When the complex formed by a nitrogen vacancy and lithium on the aluminum site in aluminium nitride (charge 0, spin 1/2, about Cs symmetry, nucleus: N with 4 Al at 1.84 to 1.93 Å, 3.14 Å from the atom with the most spin, mean of 2 alike) is calculated with hybrid DFT (HSE06), the principal component of A(¹⁴N) with the smallest absolute value is 3.73 MHz, the intermediate-magnitude principal value of the ¹⁴N hyperfine tensor is 3.77 MHz, the A(¹⁴N) principal value (largest in magnitude) is 7.89 MHz and the core spin-polarisation contribution to the ¹⁴N Fermi contact term is -1.20 MHz.
When Mg on B's site in BN in F-43m (charge 0, spin 1/2, about C3v symmetry, nucleus: N with 3 B at 1.53 Å and 1 Mg at 1.87 Å, with the most spin) is calculated with hybrid DFT (HSE06), the principal component of A(¹⁴N) with the smallest absolute value is -3.34 MHz, the intermediate-magnitude principal value of the ¹⁴N hyperfine tensor is -3.34 MHz, the A(¹⁴N) principal value (largest in magnitude) is 71.0 MHz and the core spin-polarisation contribution to the ¹⁴N Fermi contact term is -24.8 MHz.